First-principles data

| Crystal | Symmetry | lab value | Theory | Result |
|---|---|---|---|---|
| MoCo3Al2 | P4/mmm | - | SevenNet-l3i5 (machine-learned potential) | max. Γ phonon freq. (computed cell) 375.5 cm^-1 |
| Cu8SeO3 | F-43m | - | vdW-DF3-opt1 | max. Γ phonon freq. (computed cell) 727.8 cm^-1 |
| ScGa3Se4Te2 | C2 | - | PET-OMAD-S (machine-learned potential) | max. Γ phonon freq. (computed cell) 238.8 cm^-1 |
| Zr2AlC | C2/m | - | PET-OMAD-S (machine-learned potential) | max. Γ phonon freq. (computed cell) 596.7 cm^-1 |
| Na3AgBr3I | Cm | - | DFT (r2SCAN) | max. Γ phonon freq. (computed cell) 177.2 cm^-1; ΔH_mix relative to Ag4Br3I (I-42m) and Na4Br3I (I-42m) 1.852 meV per atom |
| Ca4Si2Se7S | Pm | - | PET-OMat-S (machine-learned potential) | max. Γ phonon freq. (computed cell) 465.1 cm^-1; ΔH_mix relative to Ca2SiS4 (Ama2) and Ca2SiSe4 (Ama2) -5.754 meV per atom |
| NiO | Cmcm | NiO (Fm-3m): ordered moment 1.81 μB (single crystal, for Ni, spin moment gS, neutron diffraction) | DFT (PBEsol) | max. Γ phonon freq. (computed cell) 456.7 cm^-1; maximum spin magnetic moment on a single atom 1.262 Bohr magnetons |
| Al2GaAsP2 | I-4m2 | - | DFT (PBEsol) | max. Γ phonon freq. (computed cell) 438.1 cm^-1 |
| Pb4CdTeSe4 | I4/m | - | DFT (PBEsol) | max. Γ phonon freq. (computed cell) 133.3 cm^-1 |
| Al2Ga2P3As | Fmm2 | - | DFT (LDA) | max. Γ phonon freq. (computed cell) 438.8 cm^-1 |
| CdN6 | C2 | - | DFT (PBEsol) | max. Γ phonon freq. (computed cell) 2169 cm^-1 |
| K2PdS3 | C2/m | - | DFT (r2SCAN) | max. Γ phonon freq. (computed cell) 300.5 cm^-1 |
| Ag2HfBr5Cl | Cm | - | HSE06+D3 | max. Γ phonon freq. (computed cell) 297.1 cm^-1; ΔH_mix relative to Ag2HfCl6 (P-31m) and Ag2HfBr6 (P-31m) -1.521 meV per atom |
| K2NaInF6 | Fm-3m | - | LDA+SOC | max. Γ phonon freq. (computed cell) 553.6 cm^-1 |
| Mg2Ga2PN | Imma | - | PET-OMAD-S (machine-learned potential) | max. Γ phonon freq. (computed cell) 682.6 cm^-1 |
| CuAgAl2O4 | I-4 | - | hybrid DFT (HSE06) | max. Γ phonon freq. (computed cell) 805.1 cm^-1 |
| GaZrN2 | C2/m | - | MACE-MPA-0 (machine-learned potential) | max. Γ phonon freq. (computed cell) 504.0 cm^-1 |
| CuAgHgSiTe4 | I-4 | - | hybrid DFT (HSE06) | max. Γ phonon freq. (computed cell) 359.0 cm^-1; ΔH_mix relative to Cu2HgSiTe4 (I-42m) and Ag2HgSiTe4 (I-42m) 1.838 meV per atom |
| LaScO3 | P-6m2 | - | r2SCAN+D3(BJ) | max. Γ phonon freq. (computed cell) 662.2 cm^-1 |
| Pb4SeS2Te | Cmmm | - | DFT (r2SCAN) | max. Γ phonon freq. (computed cell) 192.5 cm^-1 |
| ordered Zn0.5Cd0.5Sb2 | Pc | - | hybrid DFT (HSE06) | max. Γ phonon freq. (computed cell) 197.4 cm^-1; ΔH_mix relative to ZnSb2 (Pna21) and CdSb2 (Pna21) 6.338 meV per atom |
| Rb2TeBr5Cl | I4 | - | DFT (r2SCAN) | max. Γ phonon freq. (computed cell) 238.9 cm^-1; ΔH_mix relative to Rb2TeBr6 (I4/m) and Rb2TeCl6 (I4/m) 3.547 meV per atom |
| NbSe2H | R3m | - | rVV10 | max. Γ phonon freq. (computed cell) 1205 cm^-1 |
| CuGe2Sb3 | Cm | - | PET-OMat-S (machine-learned potential) | max. Γ phonon freq. (computed cell) 211.1 cm^-1 |